Computed values

| Compound | Case | Functional | Remark | NQCC C_Q for ¹⁷O [MHz] |
|---|---|---|---|---|
| a-InGaZnO<sub>4</sub> at a low density of 5.24 g/cm³ | O atom (bonded to 1 In, 1 Ga and 2 Zn; 2.89 Å from the defect) at interstitial H (charge -1; as H on metal; nearest metals Zn at 1.7 Å, Zn at 1.8 Å, Zn at 2.9 Å, In at 3.0 Å and Ga at 3.6 Å) | LAK on r2SCAN geometries | such values missed their lab check; a learned potential made the glass; usually not the lowest form at this charge; includes a lasting rearrangement of the glass | -1.77 |